amorphous Ga2O3, O atom (bonded to 3 Ga; 3.26 Å from the defect) at interstitial H (charge -1; as a hydroxyl; nearest metals Ga at 2.4 Å, Ga at 2.5 Å, Ga at 2.7 Å, Ga at 3.3 Å and Ga at 3.3 Å); LAK on r2SCAN geometries (remark: such values missed their lab check; a learned potential made the glass; metals trap two of the electrons; includes a lasting rearrangement of the glass); NQCC C_Q for ¹⁷O: 5.50 MHz
amorphous In-Ga-Zn oxide (In:Ga:Zn = 10:1:1), O atom (bonded to 4 In; 2.81 Å from the defect) at an O vacancy (charge +2; the missing O was bonded to 2 In and 1 Ga; nearest metals Ga at 2.1 Å, In at 2.4 Å, In at 2.4 Å, Zn at 2.9 Å and In at 3.5 Å); HSE06 on r2SCAN geometries (remark: such values missed their lab check; a learned potential made the glass); NQCC C_Q for ¹⁷O: -1.32 MHz
indium zinc oxide (amorphous, 2 In per 1 Zn), O atom (bonded to 3 In and 1 Zn; 3.73 Å from the defect) at interstitial H (charge -1; as a hydroxyl; nearest metals In at 2.5 Å, Zn at 2.5 Å, In at 2.6 Å, In at 2.7 Å and In at 3.0 Å); HSE06 on r2SCAN geometries (remark: such values missed their lab check; a learned potential made the glass; it may ionize in a larger cell; metals trap two of the electrons, and in HSE06 such forms are almost never as stable as charge +1); NQCC C_Q for ¹⁷O: 2.41 MHz
indium gallium oxide (amorphous, 2 In per 1 Ga), O atom (bonded to 1 In and 2 Ga at 1.86 to 2.15 Å) (the higher in coupling of 2 such), no defects, quench #4; LAK on r2SCAN geometries (remark: such values missed their lab check; a learned potential made the glass); NQCC C_Q for ¹⁷O: 5.93 MHz
indium gallium oxide (amorphous, 1 In per 2 Ga), O atom (bonded to 3 Ga at 1.87 to 1.93 Å), no defects, quench #3; LAK on r2SCAN geometries (remark: such values missed their lab check; a learned potential made the glass); NQCC C_Q for ¹⁷O: 5.26 MHz
amorphous Ga-Zn oxide (Ga:Zn = 1:1), O atom (bonded to 2 Ga and 1 Zn; 1.59 Å from the defect) at interstitial H (charge -1; as a hydroxyl; nearest metals Ga at 2.4 Å, Zn at 2.5 Å, Zn at 2.5 Å, Ga at 2.8 Å and Ga at 3.0 Å); HSE06 on r2SCAN geometries (remark: such values missed their lab check; a learned potential made the glass; metals trap two of the electrons); NQCC C_Q for ¹⁷O: 3.64 MHz
indium gallium oxide (amorphous, 3 In per 1 Ga), O atom (bonded to 4 In at 2.08 to 2.25 Å), no defects, quench #5; LAK on r2SCAN geometries (remark: such values missed their lab check; a learned potential made the glass; the sign means little, as η is near 1); NQCC C_Q for ¹⁷O: 2.15 MHz
amorphous In-Ga-Zn-O (In:Ga:Zn = 2:3:1), O atom (bonded to 1 In, 1 Ga and 1 Zn; 2.04 Å from the defect) at interstitial H (charge +1; as a hydroxyl; nearest metals In at 2.5 Å, In at 2.6 Å, In at 2.8 Å, In at 2.9 Å and Ga at 3.1 Å); r2SCAN (remark: such values missed their lab check; a learned potential made the glass); NQCC C_Q for ¹⁷O: 2.92 MHz; asymmetry η_Q of the quadrupole coupling tensor: 0.47
amorphous In-Ga-Zn oxide (In:Ga:Zn = 3:2:1), O atom (bonded to 1 In and 2 Zn at 1.89 to 2.06 Å), defect-free, quenched sample 3; LAK on r2SCAN geometries (remark: such values missed their lab check; a learned potential made the glass); NQCC C_Q for ¹⁷O: 5.95 MHz
amorphous In-Ga-Zn-O (In:Ga:Zn = 3:1:1), O atom (bonded to 2 In and 1 Ga; 2.77 Å from the defect) at an O vacancy holding two H (charge 0; as two H on metals; the missing O was bonded to 2 In and 1 Ga; nearest metals In at 1.8 Å, Ga at 2.0 Å, In at 2.9 Å, Zn at 3.1 Å and In at 3.3 Å); HSE06 on r2SCAN geometries (remark: such values missed their lab check; a learned potential made the glass; includes a lasting rearrangement of the glass); NQCC C_Q for ¹⁷O: 6.24 MHz
amorphous In-Ga-Zn oxide (In:Ga:Zn = 1:4:1), O atom (bonded to 1 In and 2 Ga; 2.98 Å from the defect) at interstitial H (charge -1; as a hydroxyl; nearest metals Ga at 2.3 Å, Ga at 2.5 Å, Ga at 2.5 Å, Ga at 2.9 Å and In at 3.3 Å); LAK on r2SCAN geometries (remark: such values missed their lab check; a learned potential made the glass; metals trap two of the electrons, and in HSE06 such forms are almost never as stable as charge +1; includes a lasting rearrangement of the glass); NQCC C_Q for ¹⁷O: 4.52 MHz
gallium zinc oxide (amorphous, 2 Ga per 1 Zn), O atom (bonded to 2 Ga and 1 Zn at 1.86 to 1.97 Å), no defects, quench #3; LAK on r2SCAN geometries (remark: such values missed their lab check; a learned potential made the glass); NQCC C_Q for ¹⁷O: -4.54 MHz
gallium zinc oxide (amorphous, 5 Ga per 1 Zn), O atom (neighbours Ga at 1.86 Å (which has 3 O), Ga at 1.91 Å (5 O), Ga at 1.96 Å (5 O); 2.92 Å from the defect) at interstitial H (charge -1; as H on metal; nearest metals Ga at 1.5 Å, Ga at 2.5 Å, Ga at 2.8 Å, Ga at 2.9 Å and Ga at 2.9 Å); HSE06 on r2SCAN geometries (remark: such values missed their lab check; a learned potential made the glass; usually not the lowest form at this charge; includes a lasting rearrangement of the glass; the sign means little, as η is near 1); NQCC C_Q for ¹⁷O: -4.25 MHz; asymmetry η_Q of the quadrupole coupling tensor: 0.99
amorphous In-Ga-Zn-O (In:Ga:Zn = 5:1:6), O atom (neighbours Zn at 1.90 Å (which has 3 O), Zn at 1.97 Å (4 O), Zn at 2.04 Å (5 O), In at 2.48 Å (5 O); 2.96 Å from the defect) at interstitial H (charge -1; as H on metal; nearest metals Zn at 1.7 Å, In at 1.9 Å, Zn at 2.2 Å, Zn at 3.3 Å and Zn at 3.3 Å); HSE06 on r2SCAN geometries (remark: such values missed their lab check; a learned potential made the glass; usually not the lowest form at this charge); NQCC C_Q for ¹⁷O: -1.81 MHz; asymmetry η_Q of the quadrupole coupling tensor: 0.77
amorphous In-Ga-Zn-O (In:Ga:Zn = 1:3:6), O atom (bonded to 1 In and 2 Zn; 2.93 Å from the defect) at an O vacancy holding two H (charge 0; as two H on metals; the missing O was bonded to 4 Zn; nearest metals Zn at 1.8 Å, Zn at 2.1 Å, Zn at 2.4 Å, Zn at 2.8 Å and Ga at 3.4 Å); r2SCAN (remark: such values missed their lab check; a learned potential made the glass); NQCC C_Q for ¹⁷O: 4.53 MHz; asymmetry η_Q of the quadrupole coupling tensor: 0.45
a-InGaZnO4 at a low density of 5.53 g/cm³, O atom (bonded to 1 Ga and 2 Zn; 3.72 Å from the defect) at an O vacancy with one H 3.2 Å away (charge -1; as H on metal; the missing O was bonded to 3 In and 1 Ga; the metals nearest to the vacant site are Zn at 1.4 Å, In at 1.8 Å, In at 2.3 Å, Ga at 3.0 Å and Ga at 3.5 Å); r2SCAN (remark: such values missed their lab check; a learned potential made the glass; metals trap two of the electrons, and in HSE06 such forms are almost never as stable as charge +1; includes a lasting rearrangement of the glass); NQCC C_Q for ¹⁷O: 5.34 MHz; asymmetry η_Q of the quadrupole coupling tensor: 0.31
amorphous In-Ga-Zn-O (In:Ga:Zn = 5:1:3), O atom (bonded to 2 In and 1 Zn; to 2 In and 2 Zn without the defect; 2.89 Å from the defect) at an O vacancy holding two H (charge 0; as two H on metals; the missing O was bonded to 2 In and 2 Zn; nearest metals In at 2.1 Å, Zn at 2.3 Å, In at 2.4 Å, Zn at 2.6 Å and Zn at 3.7 Å); HSE06 on r2SCAN geometries (remark: such values missed their lab check; a learned potential made the glass); NQCC C_Q for ¹⁷O: 5.01 MHz
amorphous Ga-Zn oxide (Ga:Zn = 1:2), O atom (bonded to 1 Ga and 3 Zn at 1.84 to 2.09 Å) (the lower in coupling of 2 such), defect-free, quenched sample 5; LAK on r2SCAN geometries (remark: such values missed their lab check; a learned potential made the glass); NQCC C_Q for ¹⁷O: -2.65 MHz
amorphous In-Zn oxide (In:Zn = 1:5), O atom (bonded to 2 In and 2 Zn; 3.36 Å from the defect) at interstitial H (charge -1; as a hydroxyl; nearest metals Zn at 2.4 Å, Zn at 2.4 Å, Zn at 2.7 Å, Zn at 2.7 Å and Zn at 3.0 Å); HSE06 on r2SCAN geometries (remark: such values missed their lab check; a learned potential made the glass; it may ionize in a larger cell; metals trap two of the electrons, and in HSE06 such forms are almost never as stable as charge +1; includes a lasting rearrangement of the glass); NQCC C_Q for ¹⁷O: 1.70 MHz
indium gallium oxide (amorphous, 1 In per 5 Ga), O atom (bonded to 3 Ga; 3.97 Å from the defect) at an O vacancy with two H 4.2 and 7.2 Å away (charge +2; as one H on metal and a hydroxyl; the missing O was bonded to 3 Ga; the metals nearest to the vacant site are Ga at 1.9 Å, Ga at 2.2 Å, Ga at 2.3 Å, Ga at 3.0 Å and Ga at 3.0 Å); HSE06 on r2SCAN geometries (remark: such values missed their lab check; a learned potential made the glass); NQCC C_Q for ¹⁷O: 3.34 MHz
amorphous In-Ga-Zn-O (In:Ga:Zn = 1:2:1), O atom (of a hydroxyl; neighbours In at 2.26 Å (which has 6 O), Zn at 2.34 Å (5 O), Zn at 2.42 Å (5 O), In at 2.64 Å (6 O); H at 0.968 Å; 0.97 Å from the defect) at interstitial H (charge -1; as a hydroxyl; nearest metals In at 2.5 Å, Zn at 2.6 Å, In at 2.7 Å, In at 2.7 Å and Zn at 2.8 Å); HSE06 on r2SCAN geometries (remark: such values missed their lab check; a learned potential made the glass; it may ionize in a larger cell; metals trap two of the electrons, and in HSE06 such forms are almost never as stable as charge +1; includes a lasting rearrangement of the glass); NQCC C_Q for ¹⁷O: -6.31 MHz; asymmetry η_Q of the quadrupole coupling tensor: 0.47
indium zinc oxide (amorphous, 1 In per 2 Zn), O atom (bonded to 1 In and 3 Zn; 3.35 Å from the defect) at an O vacancy (charge 0; the missing O was bonded to 2 In and 2 Zn; nearest metals In at 1.8 Å, Zn at 1.8 Å, Zn at 2.5 Å, In at 2.7 Å and Zn at 3.1 Å); HSE06 on r2SCAN geometries (remark: such values missed their lab check; a learned potential made the glass; the sign means little, as η is near 1); NQCC C_Q for ¹⁷O: -2.10 MHz
amorphous In2O3, O atom (neighbours In at 2.07 Å (which has 4 O), In at 2.11 Å (5 O), In at 2.14 Å (5 O); 2.1 Å from the defect) at an O vacancy (charge +2; the missing O was bonded to 4 In; nearest metals In at 2.2 Å, In at 2.6 Å, In at 2.7 Å, In at 2.8 Å and In at 3.6 Å); HSE06 on r2SCAN geometries (remark: such values missed their lab check; a learned potential made the glass; includes a lasting rearrangement of the glass); NQCC C_Q for ¹⁷O: 6.32 MHz; asymmetry η_Q of the quadrupole coupling tensor: 0.09
amorphous In-Ga-Zn oxide (In:Ga:Zn = 1:3:2), O atom (bonded to 3 Ga and 1 Zn; 3.07 Å from the defect) at an O vacancy holding one H (charge +1; as H on metal; the missing O was bonded to 1 Ga and 3 Zn; nearest metals Zn at 1.9 Å, Zn at 1.9 Å, Ga at 2.4 Å, Zn at 3.0 Å and Ga at 3.4 Å); r2SCAN (remark: such values missed their lab check; a learned potential made the glass); NQCC C_Q for ¹⁷O: 2.35 MHz; asymmetry η_Q of the quadrupole coupling tensor: 0.57
indium gallium oxide (amorphous, 1 In per 1 Ga), O atom (bonded to 3 Ga; 3.16 Å from the defect) at an O vacancy holding one H (charge +1; as H on metal; the missing O was bonded to 1 In and 2 Ga; nearest metals Ga at 1.6 Å, In at 2.2 Å, Ga at 2.8 Å, In at 3.4 Å and Ga at 3.6 Å); HSE06 on r2SCAN geometries (remark: such values missed their lab check; a learned potential made the glass; includes a lasting rearrangement of the glass); NQCC C_Q for ¹⁷O: 4.60 MHz
indium zinc oxide (amorphous, 5 In per 1 Zn), O atom (bonded to 3 In; to 4 In without the defect; 3.12 Å from the defect) at interstitial H (charge +1; as a hydroxyl; nearest metals In at 2.6 Å, In at 2.8 Å, In at 2.9 Å, In at 2.9 Å and In at 3.1 Å); LAK on r2SCAN geometries (remark: such values missed their lab check; a learned potential made the glass); NQCC C_Q for ¹⁷O: -2.18 MHz
indium zinc oxide (amorphous, 1 In per 3 Zn), O atom (bonded to 2 In and 2 Zn at 1.96 to 2.21 Å), no defects, quench #5; LAK on r2SCAN geometries (remark: such values missed their lab check; a learned potential made the glass); NQCC C_Q for ¹⁷O: -1.99 MHz
gallium zinc oxide (amorphous, 1 Ga per 5 Zn), O atom (bonded to 4 Zn; 3.44 Å from the defect) at interstitial H (charge -1; as H on metal; nearest metals Zn at 1.6 Å, Zn at 1.7 Å, Ga at 3.3 Å, Zn at 3.4 Å and Zn at 3.5 Å); LAK on r2SCAN geometries (remark: such values missed their lab check; a learned potential made the glass; usually not the lowest form at this charge; includes a lasting rearrangement of the glass); NQCC C_Q for ¹⁷O: 1.21 MHz